Computed values

potassium indium hydride K2InH5 in P4/mmm | PET-OMat-S (machine-learned potential) | heat of formation: -0.06 eV atom⁻¹
Cu2CdSiS3Te in Cm | DFT (PBEsol) | heat of formation: -0.42 eV atom⁻¹
intermetallic CoCu2Al4 in C2/m, (001) plane strained biaxially by +3% | EAM (force field) (remark: doubtful: it relaxed to a cell whose proportions differ from the given one's by over 8%) | mean atomic volume: 14.9 Å³ per atom
In4TeS3 in C2/m, Cm order with 0% unlike pairs | PBEsol+D3(BJ) (remark: doubtful: it includes the strain energy of another functional's geometry) | relative energy vs. Pm ordering: -3.097 meV atom⁻¹
CdZnGe2As4 in I-4 | DFT (PBEsol) | mean atomic volume: 23.7 Å³ per atom
C5H4P2O3Se2 in P-1, at a pressure of 2 GPa | DD-RSH-CAM | theoretical direct band gap: 3.209 eV
Y3FeIn5 in P-62m | MACE-MPA-0 (machine-learned potential) (remark: not the ground state) | mean atomic volume: 24.1 Å³ per atom
nickel silicide NiSi in C2/m | HISS | theoretical Eg: 0.00 eV; vs experiment: NiSi (Pnma): band gap 0 eV (metallic, no gap)
intermetallic RbNaPb2Bi2 in P3m1 | DFT (PBEsol) | GH: 9.19 GPa | VRH Young's modulus: 23.88 GPa | single-crystal elastic constant C11: 35.24 GPa | single-crystal elastic constant C12: 17.69 GPa | single-crystal elastic constant C13: 14.25 GPa | single-crystal elastic constant C33: 22.08 GPa
Ti4Pt2Si3Ge in Amm2 | DFT (PBEsol) | density of states N(E) averaged over approximately EF ± 0.2 eV: 0.627 states/eV per atom
copper gold aluminum selenide CuAuAl2Se4 in I-4, at a pressure of 1 GPa | MACE-MPA-0 (machine-learned potential) | mean atomic volume: 23.2 Å³ per atom
W4SiC in P4/mcc | DFT (PBEsol) | density of states N(E) averaged over approximately EF ± 0.4 eV: 0.527 states/eV per atom
RuCo2Ir2ZnGa2 in P4mm | DFT (r2SCAN) | heat of formation: -0.17 eV atom⁻¹
lutetium hafnium titanium nitride LuHfTi2N4 in P2/m | WC | density of states N(E) averaged over approximately EF ± 0.2 eV: 0.380 states/eV per atom
lanthanum platinum aluminum germanide LaPtAlGe in Cmcm | SevenNet-l3i5 (machine-learned potential) | mean atomic volume: 21.3 Å³ per atom
Cs2Sr2PAs in P4mm | DFT (PBEsol) | electron effective mass: 0.23 m_0